CrIr (P4/mmm), (110) surface, 13.1 Å film by PET-OMat-S (machine-learned potential) => surface energy per unit area 2.92 J m-2
CFe2MnSc (P4/mmm) by PBEsol => DOS within ~0.4 eV of EF 0.957 states/eV per atom, largest local magnetic moment (spin contribution) 1.478 μ_B
BiCa2F (001) (P2_1/c), thickness t = 13.8 Å by r²SCAN+SOC (remark: doubtful: it includes the strain energy of another functional's geometry) => surface energy per unit area 0.44 J m-2
Ba5Ga (P4/mmm), (110) surface, 5.8 Å film by HSE06 (remark: doubtful: it includes the strain energy of another functional's geometry) => surface energy per unit area 0.31 J m-2